amorphous Co60Hf19B16Si5
functional: r²SCAN
remark: a learned potential made the glass; this method failed its lab check
vibrational contribution to the thermal conductivity at 300 K: 0.58 W/m-K

amorphous Fe68P19B13
functional: r²SCAN
remark: a learned potential made the glass
density: 6.88 g/cm³

amorphous La64Sr36 oxide
functional: r²SCAN+rVV10
remark: a learned potential made the glass; this method failed its lab check; its conductivities tend to be low
kAF (T = 100 K): 0.441 W/m-K
kAF (T = 150 K): 0.553 W/m-K
kAF (T = 200 K): 0.618 W/m-K
kAF (T = 250 K): 0.658 W/m-K
kAF (T = 400 K): 0.711 W/m-K
kAF (T = 500 K): 0.726 W/m-K

amorphous Sb₂₆Si₇Te₆₇
functional: r²SCAN+rVV10
remark: a learned potential made the glass
density: 5.584 g/cm³
elastic modulus (E): 20.991 GPa
average atomic coordination: 2.616
average distance between bonded atoms: 2.817 Å
formation energy: 0.015 eV/atom

amorphous Si₀.₇Al₀.₁₆Zr₀.₁₄OxNy (N/(N+O) = 0.38)
functional: r²SCAN+rVV10
remark: a learned potential made the glass
electronic dielectric constant: 3.39
static dielectric constant (electronic + ionic): 8.34

amorphous In₂O₃-SnO₂-ZrO₂ (37 mol% In₂O₃ and 20.5 mol% ZrO₂, balance SnO₂)
functional: r²SCAN+rVV10
remark: a learned potential made the glass
harmonic cV at 500 K: 0.439 J g⁻¹ K⁻¹
harmonic cV at 600 K: 0.452 J g⁻¹ K⁻¹

amorphous Al₂O₃-HfO₂-Nb₂O₅ (30.5 mol% Al₂O₃ and 22.1 mol% Nb₂O₅, balance HfO₂)
functional: r²SCAN
remark: a learned potential made the glass
total dielectric constant (electronic + ionic): 15.314

amorphous Hf51Zr29Lu12Si8 oxynitride with 29% N
functional: r²SCAN+rVV10
remark: a learned potential made the glass; this method failed its lab check; its conductivities tend to be low
kAF (T = 100 K): 0.387 W/m-K
kAF (T = 150 K): 0.533 W/m-K
kAF (T = 200 K): 0.644 W/m-K
kAF (T = 250 K): 0.724 W/m-K
kAF (T = 400 K): 0.854 W/m-K
kAF (T = 500 K): 0.895 W/m-K

amorphous Hf₀.₈₈Al₀.₁₂OxNy (N/(N+O) = 0.5)
functional: r²SCAN+rVV10
remark: a learned potential made the glass
average Al Born effective charge Z*: 3.05 e
average Hf Born effective charge Z*: 4.82 e
average N Born effective charge Z*: -3.28 e
average O Born effective charge Z*: -2.66 e

amorphous Si73Mg27 oxynitride with 73% N
functional: r²SCAN+rVV10
remark: a learned potential made the glass; this method failed its lab check; its conductivities tend to be low
κAF at 300 K: 1.31 W/m-K
thermal diffusivity at 300 K: 0.599 mm²/s

amorphous Nb2O5, holes trapped by the film itself
functional: HSE
remark: this method missed its lab check; a learned potential made the glass
standard deviation over sites of the vertical charge transition level above the VBM, charge +1 to 0: 0.35 eV

amorphous La₀.₁₈₁₈Si₀.₁₈₁₈O₀.₆₃₆₄, Nᵢ, mean of the individual site values
functional: HSE
remark: this method failed its lab check; a learned potential made the glass
donor level (0/+) above Ev: 2.64 eV
donor ionization energy (0/+): 3.20 eV
acceptor ionization energy (-/0): 3.09 eV
acceptor level (-/0) below Ec: 2.74 eV
double acceptor level (2-/-) above Ev: 3.77 eV
double acceptor level (2-/-) below Ec: 2.06 eV